Simulation summary

According to PBE, wurtzite zinc(II) selenide has a lattice constant a of 4.050 Å, a lattice constant c of 6.652 Å, a density of 5.073 g/cm³, a mean distance to the nearest neighbour of 2.483 Å, a shortest distance from Zn to its first shell of neighbours of 2.483 Å and a longest distance from Zn to its first shell of neighbours of 2.490 Å. Experiment gives it a = 3.98, c = 6.53 Å (wurtzite) and a density of 5.282 g/cm³ (wurtzite, X-ray density).